DFT results

a mean-field microkinetic model on r²SCAN+rVV10//rev-vdW-DF2 (worse than guessing on published processes) run on Mo-on-Mo(111) thermal ALD with B₂H₆ dosed after Mo((CH₃)₃CN)2(N(CH₃)₂)2, doses: 10 Pa for 2 s then 100 Pa for 10 s, with 5 s purges (remark: this model missed its lab check; the model has no sink for the precursor's carbon, so any that stays limits growth; saturation is unsure, as dense layers rebuild the surface; no growth of Mo, with solid B favoured; that may be false, as this functional puts deposition too far uphill) finished: net Mo GPC at 300 °C = 0.00 atoms/nm², net Mo GPC at 400 °C = 0.00 atoms/nm²